{"formula": "reaction Ru(PhEt)(chd)* → Ru(chd)* + PhEt* on Ru(0001) precovered with 5.0 H per nm²", "case": "1.59 nm² cell, PhEt: ethylbenzene, chd: 1,3-cyclohexadiene", "xc": "optB88-vdW//rev-vdW-DF2", "remark": "the same calculation in rev-vdW-DF2 missed its lab check on clean surfaces' barriers; the search may have missed a lower arrangement of the layer; the path may rise further; any barrier to entering the layer is left out; only an estimate, as no saddle converged", "saddle-point energy with respect to the gaseous reactant [eV]": -0.83}
{"formula": "dissociation of adsorbed N₂H₄ into 2 adsorbed NH₂ on Mo(110) at a F precoverage of 10.7 nm⁻²", "case": "lateral cell area: 1.12 nm²", "xc": "optB88-vdW//rev-vdW-DF2", "remark": "the same calculation in rev-vdW-DF2 missed its lab check on clean surfaces' barriers; the layer has a lower arrangement that the search missed; any barrier to entering the layer is left out", "saddle-point energy with respect to the gaseous reactant [eV]": -1.49}
{"formula": "reaction Rh(C2H4)2(Cp)* → Rh(cyclo[CCHCHCHCH])(C2H4)2* + H* on Rh(111) precovered with 1.3 (Cp) per nm²", "case": "lateral cell area: 1.57 nm²", "xc": "RPBE//rev-vdW-DF2", "remark": "any barrier to entering the layer is left out", "saddle-point energy with respect to the gaseous reactant [eV]": 1.15}